Simulation summary

Crystal  Functional  Remark  Rate constant k_ex(25 °C) per path for exchange with a surface atom [s⁻¹]  Rate constant k_ex(100 °C) per path for exchange with a surface atom [s⁻¹]  Rate constant k_ex(250 °C) per path for exchange with a surface atom [s⁻¹]  Rate constant k_ex(400 °C) per path for exchange with a surface atom [s⁻¹]
a single Cu adatom on Cu(100) with Mn in a quarter of its top layer  transition-state theory on r²SCAN+rVV10 with PBEsol's prefactor  not checked against measurements; the added element's arrangement is assumed; the prefactor is assumed, and may be tenfold off  0.00028  0.49  2500  280000